{"formula": "cuspidine (Ca4Si2O7F2)", "case": "S_F, crystallographic site 4e, x/a = 0.43, y/b = 0.51, z/c = 0.6", "xc": "HSE", "remark": "further charges may be stable", "(+3/+2) level relative to the valence band maximum [eV]": 0.41, "(+3/+2) level's depth below the conduction band minimum [eV]": 6.04, "(+2/+1) level relative to the valence band maximum [eV]": 1.46, "(+2/+1) level's depth below the conduction band minimum [eV]": 4.99, "(+1/−1) level relative to the valence band maximum [eV]": 2.27, "(+1/−1) level's depth below the conduction band minimum [eV]": 4.18}
{"formula": "Ba3HfF10", "sg": "Cmcm", "case": "interstitial Hf", "xc": "HSE", "(+4/+2) level relative to the valence band maximum [eV]": 5.63, "(+4/+2) level's depth below the conduction band minimum [eV]": 3.32, "(+2/+1) level relative to the valence band maximum [eV]": 6.75, "(+2/+1) level's depth below the conduction band minimum [eV]": 2.21}